Computed values

We ran r²SCAN on CaPd5Sn3 (No. 63) and found that its calculated band gap with spin-orbit coupling is 0.00 eV.
When brownmillerite Ca2MnFeO5 is calculated with r2SCAN+U, the electron mass (along c) is 0.42 m_e and the electron mass (along a) is 0.50 m_e.